ScNiPt3Au (space group #160) was studied in DFT-LDA (remark: doubtful: it includes the strain energy of another functional's geometry), where its energy of mixing ΔE_mix (reference states: ScNi4Au and ScPt4Au, both in space group F-43m) equals -56.16 meV per atom.